DFT results

At the RPBE level, trirutile cobalt(II) tantalate ([100] axis strained uniaxially by -0.75%) shows a net spin moment of 0.3 μ_B/atom.